a Si vacancy near the interface of SiO2 on 4H-SiC(1-100), 1.9 Å into the 4H-SiC from interface 1, at a site bonded to 4 C | r2SCAN (remark: one site in one model; the defect moves or rebonds away from this site; its rebonding leaves an atom further out short of a bond; the same calculation in HSE06 missed its lab check) | position of the +2/+1 charge transition level relative to the valence-band maximum of 4H-SiC 0.68 eV